{"compound": "Sc5MoN6(010) slab", "space_group": "C2/m", "system": "14.0 Å thick", "method": "r2SCAN+SOC", "workfunction [eV]": 2.5}
{"compound": "SnTiNb2S8", "system": "nanosheet", "method": "r2SCAN", "workfunction [eV]": 5.9}
{"compound": "Ba4Rh2AuZn(11-20) slab", "space_group": "P-6m2", "system": "4.5 Å thick", "method": "r2SCAN", "workfunction [eV]": 2.5}
{"compound": "Ta5Rh4Pd", "space_group": "P4/mmm", "system": "(101) surface, 8.4 Å film", "method": "r2SCAN", "workfunction [eV]": 4.1}